First-principles data

Crystal; Method; Remark; Thermochemical onset at 0 K [eV]
the gas-phase ion-pair formation e⁻ + IrO2I → IrOI⁺ + O⁻ + e⁻; CCSD(T)//ωB97X-D3(BJ); "not checked against measurements; some of this molecule's thresholds have a large triples correction; a ground state's spin is unsure"; 13.24
electron-induced loss of a singly charged chlorine cation from gas-phase Si(SiH3)Cl leaving neutral Si(SiH3) and 2 free electrons; r2SCAN-D4//ωB97X-D3(BJ); not checked against measurements; 17.31